First-principles data

HSE06 gives neutral interstitial O (O_i) in La2ScFeO6 [P-1, #2] (30-atom cell) (remark: not the ground state; doubtful) a calculated widest gap near the Fermi level of 3.344 eV.

r²SCAN gives Zr substituting for Bi (site 1 of 2) in Ca2Bi2O7 [Imma] (1 in 8) a calculated widest gap near the Fermi level of 0.949 eV and a calculated gap between filled and empty levels of 0.093 eV.